## amorphous InZnO_x (In/Zn = 5/1), In atom (bonded to 5 O and 1 H; to 5 O without the defect; 2.36 Å from the defect) at interstitial H (charge -1; as H on metal; nearest metals Zn at 1.7 Å, In at 2.2 Å, In at 2.4 Å, Zn at 3.1 Å and In at 3.1 Å)
HSE06 on r²SCAN geometries results
remark: such values missed their lab check, which had only other elements; a learned potential made the glass; usually not the lowest form at this charge; includes a lasting rearrangement of the glass; the sign means little, as η is near 1
quadrupole coupling C_Q of ¹¹⁵In: 236 MHz

## amorphous InZnO_x (In/Zn = 2/1), In atom (bonded to 5 O; to 6 O without the defect; 2.77 Å from the defect) at an O vacancy holding one H (charge +1; as H on metal; the missing O was bonded to 4 In; nearest metals In at 2.1 Å, In at 2.2 Å, In at 2.4 Å, In at 2.8 Å and Zn at 3.7 Å)
r2SCAN meta-GGA results
remark: such values missed their lab check, which had only other elements; a learned potential made the glass; the structure isn't a minimum in HSE06
quadrupole coupling C_Q of ¹¹⁵In: -98 MHz
field-gradient asymmetry η: 0.48

## amorphous In-Ga-Zn oxide (In:Ga:Zn = 3:2:1), In atom (bonded to 5 O; 3.98 Å from the defect) at interstitial H (charge -1; as H on metal; nearest metals In at 1.8 Å, In at 2.2 Å, Ga at 3.0 Å, Zn at 3.6 Å and In at 3.7 Å)
HSE06 on r²SCAN geometries results
remark: such values missed their lab check, which had only other elements; a learned potential made the glass; usually not the lowest form at this charge; includes a lasting rearrangement of the glass
quadrupole coupling C_Q of ¹¹⁵In: 174 MHz

## amorphous InGaO_x (In/Ga = 2/1), In atom (bonded to 5 O; to 6 O without the defect; 2.40 Å from the defect) at an O vacancy (charge 0; the missing O was bonded to 2 In and 1 Ga; nearest metals Ga at 1.7 Å, In at 1.9 Å, In at 2.4 Å, In at 3.0 Å and Ga at 3.1 Å)
r2SCAN meta-GGA results
remark: such values missed their lab check, which had only other elements; a learned potential made the glass
quadrupole coupling C_Q of ¹¹⁵In: -184 MHz
field-gradient asymmetry η: 0.77